Simulation summary

r²SCAN predicts that YNbN$_2$ (space group P6$_3$/mmc, No. 194) (at 300 K) has an a-axis lattice thermal conductivity of 97 W/m-K, a b-direction phonon thermal conductivity k$_{ph}$ of 97 W/m-K and a lattice thermal conductivity κ$_l$ in the c direction of 59 W/m-K.